r²SCAN+rVV10//rev-vdW-DF2 run on gaseous Ag4(C10H17N2)4 in the saturated vapor over solid Ag4(C10H17N2)4 (C10H17N2 has SMILES CC1(C)CC2CC(C)(C)[N-]C2=N1), molecular crystal, space group Fddd, 2 formula units per primitive cell, an ordered model of a disordered crystal (remark: the same calculation in rev-vdW-DF2 missed its lab check on differences between like compounds; melting and decomposition are ignored) finished: mole fraction at the temperature giving a vapor pressure of 1 Torr = 1
DFT (r2SCAN) run on amorphous phase of In-Ga-Zn-O with 1:2:1 cation stoichiometry, O atom (bonded to 2 In, 1 Ga and 1 Zn; to 2 In and 1 Ga without the defect; 3.26 Å from the defect) at interstitial H (charge -1; as a hydroxyl; nearest metals In at 2.5 Å, Zn at 2.6 Å, In at 2.7 Å, In at 2.7 Å and Zn at 2.8 Å) (remark: not checked against measurements; a learned potential made the glass; it may ionize in a larger cell; metals trap two of the electrons, and in HSE06 such forms are almost never as stable as charge +1; includes a lasting rearrangement of the glass; without the cell's charged background, about 0.2 eV higher per unit of positive charge; with the core hole its sign may differ) finished: O 1s binding energy shift in the initial-state approximation, relative to the O mean in the pristine film = 0.25 eV, O 1s binding energy shift in the initial-state approximation, relative to the same atom without the defect = 0.29 eV
r²SCAN+rVV10 run on alpha-cristobalite SiO2 (101) surface carrying 4.9 × 10¹⁴ single silanols/cm², band of the torsion of OH bonded to Si (one mode per cell) at the reacting site after the step O-H* + SiMe3(OEt) → O-SiMe2(OEt)* + CH4, slab model with a cell area of 1.6 nm² (remark: such values missed their lab check in r2SCAN+rVV10; the product may have lower forms; less sure, as it couples to atoms that were held) finished: harmonic wavenumber = 624 1/cm, harmonic wavenumber ν̃ of the deuterated analogue (D instead of H) = 450 1/cm
hybrid DFT (HSE06) run on O vacancy with added H near the Al2O3/Al0.25Ga0.75N(0001) interface, 0.8 Å deep in a-Al2O3 on Ga-face Al0.25Ga0.75N (0001), interface 1 (remark: one site in one model; a nearby site is lower; a lower state of another sort isn't counted; a lower structure may be missing; not checked against measurements) finished: passivation reaction energy relative to H2 molecules, with the Fermi level at Al0.25Ga0.75N midgap (negative if exothermic) = -0.64 eV
optB88-vdW//rev-vdW-DF2 run on Al(CH3CH(CH2)CH3)2Cl surface species on the (Al,Ru)-terminated RuAl(110) facet (remark: the same calculation in rev-vdW-DF2 missed its lab check on binding energies) finished: ΔG of adsorption at 200 °C and a pressure of 10 Pa, harmonic adsorbate model = -1.10 eV, ΔG of adsorption at 300 °C and a pressure of 10 Pa, harmonic adsorbate model = -0.78 eV, ΔG of adsorption at 400 °C and a pressure of 10 Pa, harmonic adsorbate model = -0.46 eV
HSE06-D3(BJ)//r²SCAN+rVV10 run on β-Si3N4(0001) with 6.0 OH and 6.0 NH per nm², etch step (*N)2SiF2 + HF(g) + H2O(g) → (*N)SiF3 + *NH + H2O(g) (HF breaking the Si-N back bond, with H2O as the proton's relay; once the site has reacted with 1 HF; the site also has a dative bond to *NH2), 1.50 nm² cell (remark: one edge is a state of the slab's back; the surface is metastable, as it has a lower form) finished: calculated E_g of the thin slab before reaction, surface states included = 5.03 eV, slab valence band maximum (VBM) including surface states, relative to vacuum, before reaction = -7.04 eV, slab conduction band minimum (CBM) including surface states, relative to vacuum, before reaction = -2.01 eV, calculated thin-slab band gap including surface states after the reaction step and removal of any gaseous product = 5.03 eV, highest occupied energy level of the slab relative to vacuum after the reaction step and removal of any gaseous product = -6.85 eV, slab LUMO energy vs. vacuum after reaction, with any gas-phase product removed = -1.82 eV
rev-vdW-DF2 run on SiH4* → SiH3* + H* on Cl-precovered, Si-terminated tetragonal WSi2(112) (8.0 Cl/nm²), periodic surface cell of 1.24 square nanometres (remark: this method missed its lab check on clean surfaces' barriers; the surface itself rearranges; the layer rearranges into a lower form than its reference; the layer has a lower arrangement that the search missed; counts from the reactant's rearranged layer; may include a further rebuilding of the surface) finished: activation barrier relative to the adsorbed reactant = 1.68 eV
DFT (r2SCAN) run on amorphous GaZnO_x (Ga/Zn = 2/1), Ga atom (bonded to 4 O; 2.44 Å from the defect) at an O vacancy with one H 3.0 Å away (charge -1; as H on metal; the missing O was bonded to 2 Ga and 2 Zn; the metals nearest to the vacant site are Ga at 1.1 Å, Ga at 1.7 Å, Zn at 2.5 Å, Ga at 3.2 Å and Zn at 3.4 Å) (remark: not checked against measurements; a learned potential made the glass; metals trap two of the electrons; includes a lasting rearrangement of the glass; without the cell's charged background, about 0.2 eV higher per unit of positive charge; with the core hole its sign may differ) finished: Ga 1s binding energy shift in the initial-state approximation, relative to the Ga mean in the pristine film = -0.24 eV, Ga 1s binding energy shift in the initial-state approximation, relative to the same atom without the defect = -0.26 eV
rev-vdW-DF2 run on (CH3)3CNH2* dissociation to (CH3)3CNH* and H* on the PhEt-covered Mo(110) surface (1.7 PhEt/nm²), 1.75 nm² cell, PhEt: ethylbenzene (remark: this method missed its lab check on clean surfaces' barriers; the barrier may be too high, as the path starts above the reactants' lowest state; the layer rearranges into a higher form than its reference, and a lower one may exist; the search may have missed a lower arrangement of the layer) finished: activation barrier relative to the adsorbed reactant = 0.92 eV
HSE06 on r²SCAN geometries run on amorphous In-Ga-Zn oxide (In:Ga:Zn = 2:3:1), In atom (bonded to 5 O; 3.18 Å from the defect) at interstitial H (charge -1; as H on metal; nearest metals In at 1.8 Å, In at 2.1 Å, Ga at 2.7 Å, Ga at 2.8 Å and In at 3.2 Å) (remark: such values missed their lab check, which had only other elements; a learned potential made the glass; the structure isn't a minimum in HSE06; usually not the lowest form at this charge; includes a lasting rearrangement of the glass) finished: ¹¹⁵In quadrupolar coupling constant C_Q = 267 MHz
PBE0-D3(BJ)//ωB97X-D3(BJ) run on gas-phase dissociative electron attachment e⁻ + Sc(vinyl)3 → Sc(vinyl)2⁻ (rearranged) + C2H3 (remark: not checked against measurements) finished: 0 K thermochemical threshold energy = 2.95 eV
DD-PBE0 on HSE06 geometries run on HfZrO4 (space group Pc), La on Zr's site next to a vacancy of O, polar orthorhombic phase, Hf and Zr in alternate (001) planes, charge 0, spin 1/2, on the O site with 1 Hf and 2 Zr at a mean 2.11 Å, about C1 symmetry, nucleus: Zr with 6 O at 2.02 to 2.24 Å, 3.58 Å from the atom with the most spin (remark: the isotropic part is numerically unsure by about 3 MHz; the isotropic part lacks core polarization) finished: isotropic ⁹¹Zr HFCC = -39.2 MHz
r²SCAN+rVV10//rev-vdW-DF2 run on the reaction HCOOH* → HCOO* + H* on Ir(111) precovered with 2.9 PF3 per nm², 1.03 nm² cell (remark: not checked against measurements) finished: ΔE of reaction with adsorbates at infinite separation = -0.72 eV
HSE06-D3(BJ)//r²SCAN+rVV10 run on otherwise H-terminated Si(110), reaction GeH4(g) → GeH3* + H* (dissociative adsorption) at two top atoms that face each other across a trough (bare Si and bare Si), 1.25 nm² simulation cell (remark: not checked against measurements) finished: binding energy before reaction (negative if bound) = -0.25 eV, E_rxn (product vs. separated reactants) = -2.65 eV
ωB97X-D3(BJ) run on transition state of the gas-phase oxidative addition Ru(cymene) + H2S → RuH(cymene)(SH), triplet path; cymene: p-cymene finished: breaking S–H bond length = 1.38 Å, Mayer bond order for the S-H bond being cleaved = 0.86, interatomic distance R(Ru-S) of the incipient bond = 2.41 Å, Mayer bond index for the forming Ru-S bond = 0.56, interatomic distance R(Ru-H) of the incipient bond = 2.21 Å, Mayer bond index for the forming Ru-H bond = 0.11
transition-state theory on r²SCAN+rVV10 run on otherwise uncovered (110) surface of GaAs, reaction SH* → S* + H* (decomposition of an adsorbed fragment; the group's H moves to a surface As atom that is bonded to its site) at two bonded surface atoms (Ga-SH and As-H), 1.35 nm² simulation cell (remark: this method missed its lab check on barriers) finished: log₁₀ of the first-order rate constant for barrier crossing at 400 °C, in s⁻¹ = -1.3, log₁₀ of the first-order rate constant for barrier crossing at 550 °C, in s⁻¹ = 1.3, log₁₀ of the first-order rate constant for barrier crossing at 700 °C, in s⁻¹ = 3.0
PBEsol ΔSCF on r²SCAN+rVV10 geometries run on a-InGaZnO4 (6.9 OH/nm²), surface O atom (bonded to Ga and In, and to Ta of the adsorbate; 0.4 Å below the adsorbate-free surface's top heavy atom) beside the adsorbed product of the step O-H* + Ta(NtBu)(NEt2)3 → O-Ta(NtBu)(NEt2)2* + HNEt2, surface coverage 0.86 nm⁻² (remark: its lab check passed, but had no case like this; one small patch, and a learned potential made the glass; the surface is metastable, as it has a lower form; the product may have lower forms) finished: O 1s binding energy (referenced to the vacuum level of the adsorbate-free surface, calibrated to one measured line) = 534.98 eV, ΔE_B(O 1s) relative to the substrate line = 0.33 eV
RPBE//r²SCAN+rVV10 run on GaN(0001), with NH2 on three in four of the top Ga atoms and NH3 on the rest, etch step *Ga + *NH2 + HI(g) → *Ga-I + NH3(g) (HI turning NH2 into NH3), 1.05 nm² cell (remark: not checked against measurements; a higher saddle may lie on the way; the polar slab has an unscreened field; the saddle covers only a later part of the step; the saddle may be that of another motion) finished: activation energy from the initial state = 1.01 eV, relative energy of the transition state, with the separated reactants as zero = 0.40 eV
DFT (r2SCAN) run on amorphous In-Ga-Zn oxide (In:Ga:Zn = 1:4:1), 13 O atoms (those within 4 Å of the defect) at an O vacancy (charge +2; the missing O was bonded to 2 Ga and 1 Zn; nearest metals Ga at 2.0 Å, Ga at 2.3 Å, Ga at 2.6 Å, Zn at 2.7 Å and In at 3.4 Å) (remark: not checked against measurements; a learned potential made the glass; includes a lasting rearrangement of the glass; without the cell's charged background, about 0.2 eV higher per unit of positive charge) finished: initial-state contribution to the mean oxygen 1s binding-energy shift from the same atoms in the absence of the defect = 0.27 eV
LAK on r²SCAN geometries run on amorphous phase of In-Ga-Zn-O with 4:1:1 cation stoichiometry, Ga atom (bonded to 4 O; 3.65 Å from the defect) at interstitial H (charge -1; as H on metal; nearest metals Zn at 1.8 Å, In at 1.8 Å, Zn at 3.2 Å, Ga at 3.4 Å and Ga at 3.7 Å) (remark: such values missed their lab check; a learned potential made the glass; usually not the lowest form at this charge; includes a lasting rearrangement of the glass) finished: ⁷¹Ga quadrupole coupling constant (C_Q) = 16.3 MHz
RPBE//rev-vdW-DF2 run on adsorbed OOH on Ru(0001) with preadsorbed CH3 at 5.9 per nm², periodic surface cell of 1.02 square nanometres (remark: the same calculation in rev-vdW-DF2 missed its lab check on clean surfaces; an adsorbed state may be short-lived) finished: ΔE_form (ref. H2O(g) and H2(g)) = 3.71 eV
DD-PBE0 on HSE06 geometries run on monoclinic hafnium(IV) oxide, Sc–Si complex (ScHf–SiHf), charge -2, spin 1/2, about C1 symmetry, nucleus: Si with 3 O at 1.66 to 1.68 Å, part of the defect and with the most spin (remark: the isotropic part lacks core polarization) finished: A_iso(²⁹Si) = -1623 MHz, ²⁹Si anisotropic hyperfine parameter b (with A∥ = a + 2b) = -60.8 MHz
DFT (r2SCAN) run on amorphous Ga2O3, Ga atom (bonded to 5 O; 3.13 Å from the defect) at an O vacancy (charge +2; the missing O was bonded to 3 Ga; nearest metals Ga at 1.9 Å, Ga at 1.9 Å, Ga at 2.0 Å, Ga at 3.1 Å and Ga at 3.2 Å) (remark: such values missed their lab check; a learned potential made the glass; the sign means little, as η is near 1) finished: ⁷¹Ga quadrupole coupling constant (C_Q) = -8.2 MHz, asymmetry η_Q of the quadrupole coupling tensor = 0.97
DFT (r2SCAN) run on amorphous phase of In-Ga-Zn-O with 3:1:2 cation stoichiometry, In atom (bonded to 6 O; 3.78 Å from the defect) at an O vacancy holding one H (charge +1; as H on metal; the missing O was bonded to 1 In and 2 Zn; nearest metals Zn at 1.9 Å, Zn at 2.0 Å, In at 2.1 Å, In at 3.3 Å and Ga at 3.4 Å) (remark: such values missed their lab check, which had only other elements; a learned potential made the glass) finished: ¹¹⁵In quadrupolar coupling constant C_Q = -256 MHz, asymmetry η_Q of the quadrupole coupling tensor = 0.38
rev-vdW-DF2 run on amorphous Al2O3 with a surface OH density of 7.2 nm⁻², band of the Al-O stretch of OH bonded to Al (one mode per cell) at the reacting site after the step O-H* + HfCl4 → O-HfCl3* + HCl, slab model with a cell area of 1.1 nm² (remark: not checked against measurements; one small patch, and a learned potential made the glass; other bonds also changed, which the equation doesn't show; the product may have lower forms) finished: I_IR per cell (E ⊥ surface) = 6.5 km/mol
r²SCAN-D4/SMD//B3LYP-D4 run on splitting of the Ti–N bond of Ti(OH)3-NHTi(OH)3 (a molecular model of the oxidised surface of titanium nitride) on reaction with HF in water, 3 additional explicit H₂O, etchant at 1 mol L⁻¹, path starting with binding of the new group at the metal center (remark: this method missed its lab check; the change with temperature is unreliable; rough, as its top isn't a saddle; the metal has fewer neighbors than in many solids, so may react far more easily than its film; the metal may hold too few waters; ωB97M-V's barriers on metals are below measured ones; forms with a further bridge, which can be much lower, were left out) finished: decadic logarithm of the Eyring–Polanyi rate per bond in s⁻¹ at 80 °C with etchant at 1 mol dm⁻³ = 9.5
harmonic transition-state theory on r²SCAN+rVV10//rev-vdW-DF2 run on SiH3SiHSiH3–H bond-breaking step Si3H8* → SiH3SiHSiH3* + H* on Ni-terminated δ-Ni2Si(100) (b < a < c) with 13.4 Si nm⁻² preadsorbed, periodic surface cell of 1.05 square nanometres (remark: the same calculation in rev-vdW-DF2 missed its lab check on clean surfaces' barriers; the surface itself rearranges) finished: log10 of the reverse rate constant in s⁻¹ at 300 °C, per site at unit coverages = -6.3
hybrid DFT (HSE06) run on monoclinic zirconium(IV) oxide, La–N complex (LaZr–NO), charge +3, spin 1/2, on the O site with 3 Zr at a mean 2.09 Å, about C1 symmetry, nucleus: O with 4 Zr at 2.11 to 2.29 Å, 2.56 Å from the atom with the most spin finished: p-orbital spin population in the atom's PAW sphere = 0.013 electrons
PBEsol on HSE06 geometries run on 4H-carborundum, O–Sc complex (OC–ScSi), 4H polytype, charge 0, spin 1/2, on the hexagonal site of C and the quasi-cubic site of Si, about C1 symmetry, nucleus: Si with 4 C at 1.87 to 1.89 Å, 2.93 Å from the atom with the most spin finished: integrated spin magnetization in the atom's Voronoi volume = 0.029 electrons
DFT (r2SCAN) run on amorphous Zr41Si11N48 with one added Au atom, initial guess: largest voids, structure relaxed, mean across sites (remark: this method missed its lab check; a learned potential made the glass; single hops understate the barrier to diffusion) finished: energy barrier of the most facile single hop = 1.01 eV, saddle-point solution energy of the lowest-barrier hop vs. bulk Au = 1.44 eV
HSE06 on r²SCAN geometries run on Ta5N6 (space group P6_3/mcm, #193), interstitial Ni (Ni_i) diffusion (remark: not checked against measurements; may be a little too low, as the path may rely on the cell's periodic images; a hybrid on so coarse a k-mesh is unreliable in a metal) finished: migration barrier within the (001) plane = 2.94 eV
hybrid DFT (HSE06) run on CdMg3Te4 (space group P-43m, #215), substitutional K impurity at the Cd site (KCd), alloy with an ordered atomic arrangement (remark: spin-orbit coupling matters here, and is left out; not converged with the cell's size; a lower state may be missing; a charge may not be stable; the host's gap may be too narrow; not checked against measurements) finished: (0/+) CTL above the VBM = 0.05 eV, donor ionization energy (0/+) = 2.70 eV